Simulation summary

Crystal & Space group & System & Method & Remark & Result \\
\hline
monolayer hexagonal BN (h-BN), freestanding & - & one impact of a neutral 15 eV Ar atom, incident along the normal, aimed at a point 0.1 Å from the middle of the widest gap between the top atoms, on a line that passes 1.35 Å from N at the top and 1.38 Å from B at the top, slab at 0 K, at the moment of the greatest force on the projectile & r2SCAN+rVV10 on r2SCAN geometries & not checked against measurements; one trajectory, not a mean & potential energy referenced to the undisturbed surface and a distant projectile 8.75 eV \\
a-InGaO (In:Ga = 1:1) & - & O atom (bonded to 1 In and 2 Ga at 1.83 to 2.14 Å), no defects, quench #5 & r2SCAN with semicore states & such values missed their lab check; a learned potential made the glass & electric quadrupole coupling constant C_Q of the O-17 nucleus 5.47 MHz \\
cubic platinum dialuminide & Fm$\bar{3}$m & fluorite structure, uniaxial compression along [110], other stress components relaxed & r²SCAN & past the first instability in r2SCAN & lowest elastic wave modulus when strained 6% in compression 8.4 GPa \\
a-InZnO (In:Zn = 1:1) & - & O atom (bonded to 1 In and 3 Zn; 2.76 Å from the defect) at an O vacancy holding two H (charge +2; as one H on metal and a hydroxyl; the missing O was bonded to 3 In; nearest metals In at 1.9 Å, In at 2.3 Å, In at 2.7 Å, Zn at 3.3 Å and Zn at 3.4 Å) & r²SCAN & such values missed their lab check; a learned potential made the glass; includes a lasting rearrangement of the glass & electric quadrupole coupling constant C_Q of the O-17 nucleus 1.22 MHz; quadrupolar asymmetry 0.20 \\
bare Cu(111) & - & C atom (in a molecule with no bond to the surface; bonded to 2 H and 2 C) of intact adsorbed Si(nPr)Cl3, coverage 1.14 per nm² & RPBE ΔSCF on r2SCAN+rVV10 geometries & not checked against measurements; at best metastable, as a reacted form is lower & core-level C 1s binding-energy shift (relative to C bonded to 2 H and 2 C in gaseous Si(nPr)Cl3, after adding the adsorbate-free surface's work function) -1.27 eV \\
GeS$_2$ (amorphous) & - & one CO molecule, diffusion bottleneck in a single cell, its center 2.21 Å from the closest atom of the guest-free glass, closest contact d(C–S) = 2.79 Å & r2SCAN+rVV10 & not checked against measurements; a learned potential made the glass & permeation energy barrier ΔE$_{perm}$ (top of the easiest pathway through the glass, with the free gas as zero) 0.52 eV; E$_a$ for diffusion (highest transition state on the easiest route through the glass vs. the most stable site) 0.83 eV; ZPE correction to the activation energy of permeation 0.04 eV \\
orthorhombic hafnium disilicide & Cmcm & (110) surface, C49 structure, axes c < a < b, 17.7 Å slab, relaxed in the 1×1 cell, cut between atomic planes 0.70 Å apart, with Si outermost on both sides, on one of the slab's two faces, for the outermost Si atom & r²SCAN & r2SCAN probably overstates the clean faces' magnetism; may depend on the slab's thickness; the slab may have begun to change phase, so it may depend on the thickness & shortest Si-Si distance, lower of its 2 distinct values 2.328 Å; shortest silicon–silicon separation, upper of 2 distinct values 2.464 Å; on-site magnetic moment m 0.00 μB \\
Mn(C$_9$H$_9$S)(CO)$_3$ (solid) & - & molecular solid, P21/m, 2 f.u. per primitive cell & rev-vdW-DF2 & this method missed its lab check on differences between like compounds; melting and decomposition are ignored; this method overstates metal-organics' vapor pressures, on average over tenfold; this functional's sublimation energies depend on the pseudopotentials & decadic logarithm of the saturation pressure p$_{sat}$ in Pa at 25 °C -1.7; decadic logarithm of the saturation pressure p$_{sat}$ in Pa at 50 °C -0.3; decadic logarithm of the saturation pressure p$_{sat}$ in Pa at 100 °C 1.9; decadic logarithm of the saturation pressure p$_{sat}$ in Pa at 150 °C 3.7; T$_{subl}$ at p$_{sat}$ = 1 Torr 378 K \\